| compound | system | functional | remark | H/D KIE for the forward step at 125 °C | H/D KIE for the forward step at 400 °C | kr,H/kr,D at 125 °C | kr,H/kr,D at 400 °C |
|---|---|---|---|---|---|---|---|
| near-interface Ge dangling bond (back bonds: 2 Ge, 1 O) in GeO2 on Ge(001) | 0.9 Å into the Ge from interface 1, total charge 0, reaction: Ge-F + H2O → Ge-OH + HF | r2SCAN + harmonic transition-state theory | one path at one site in one model; only H's modes are counted, with one too many at the saddle; no tunnelling; not checked against measurements | 2.0 | 1.5 | 1.6 | 1.3 |